## gallium zinc oxide (amorphous, 1 Ga per 5 Zn), O atom (bonded to 4 Zn; 3.44 Å from the defect) at an O vacancy holding two H (charge +2; as one H on metal and a hydroxyl; the missing O was bonded to 4 Zn; nearest metals Zn at 1.9 Å, Zn at 2.0 Å, Zn at 2.4 Å, Zn at 2.7 Å and Zn at 3.5 Å)
r²SCAN results
remark: not checked against measurements; a learned potential made the glass; without the cell's charged background, about 0.2 eV higher per unit of positive charge; with the core hole its sign may differ
initial-state O 1s core-level shift (CLS) from the mean O binding energy in the defect-free film: 0.33 eV
O 1s binding energy shift without final-state effects, relative to the same atom in the absence of the defect: 0.20 eV

## cell of 16 CaO formula units in the NaCl structure with 8 Sr substituting for Ca, single stress-free SQS cell, P1, axes apc ≤ bpc ≤ cpc
PBEsol results
remark: not checked against measurements
cell parameter a: 4.954 Å
b lattice parameter: 4.955 Å
c-axis lattice constant: 4.955 Å
volume per f.u.: 30.41 Å^3
maximum deviation of the cell angles from 90°: 0.1 deg

## GeS2 in the amorphous state, reaction S-S + CH3OH → S-OCH3 + H-S of one molecule with one S-S bond, single S–S bond (2.06 Å) chosen for a low TS energy, attacked S with 1 S and 1 Ge neighbours, leaving S with 1 S and 1 Ge neighbours at an angle of 100° to the bond
PBE0-D3(BJ) on r2SCAN+rVV10 geometries results
remark: a learned potential made the glass; the highest of 2 saddles; a higher saddle may lie on the way
theoretical gamma-point energy gap of the simulation cell at the TS geometry: 2.88 eV

## bare monoclinic ZrO2(-111), ordered monolayer of the carboxylic acid C8H8O2 (R-COOH → RCOO* + H*, R = benzyl, H* on a surface anion), 4.51 molecules per nm², 2 per cell
rev-vdW-DF2 results
remark: this kind of calculation missed its lab check; such changes were mostly too negative
change in work function after coating, taken as the vacuum-level step with band bending neglected: -0.77 eV

## tetragonal strontium titanate, iridium dopant on a titanium site, charge 0, spin 1/2, about C1 symmetry, nucleus: O with 1 Ir at 1.95 Å, 1 Ti at 2.00 Å and 3 Sr at 2.65 to 2.77 Å, 1.95 Å from the atom with the most spin
DD-PBE0 on HSE06 geometries results
remark: some of the distortion may be the host's own
Fermi contact hyperfine coupling a_iso of ¹⁷O: -5.47 MHz
anisotropic ¹⁷O hyperfine coupling constant b (A∥ = a + 2b): -15.5 MHz
quadrupolar coupling constant χ of oxygen-17: -5.05 MHz
atomic spin population (Voronoi partitioning): 0.097 electrons

## bare Ir(111) surface, ordered monolayer of the phosphonic acid C6H6F9O3P (R-PO(OH)2 → RPO3H* + ½ H2, R = 1H,1H,2H,2H-perfluorohexyl), coverage 2.24 molecules nm⁻², 1 per surface cell
rev-vdW-DF2 results
gauche defect count of the molecular tails: 0 per cell
average number of bonds between adsorbate and surface, Nb: 2 per molecule
mean molecule–substrate oxygen–iridium bond distance: 2.12 Å

## Ge(001)-(2×1), bare except at the reaction site, reaction Ga(CH3)2* → GaCH3* + CH3* (decomposition of an adsorbed fragment; the group's CH3 moves to a surface Ge atom that is three or more bonds from its site, and its Ga atom bonds to a surface Ge atom that is two bonds from its site) at the two atoms of one dimer (Ge-Ga(CH3)2 and Ge-CH3), A = 2.56 nm² per surface cell
RPBE//r2SCAN+rVV10 results
remark: not checked against measurements
reaction energy: -0.15 eV
energy of reaction to the product, lowest-energy site found: -0.54 eV

## amorphous Ga-Zn oxide (Ga:Zn = 1:1), Zn atom (bonded to 4 O at 1.93 to 2.03 Å), defect-free, quenched sample 8
r²SCAN results
remark: such values missed their lab check; a learned potential made the glass
⁶⁷Zn NMR quadrupolar coupling parameter C_Q: 21.9 MHz
quadrupole asymmetry parameter η: 0.70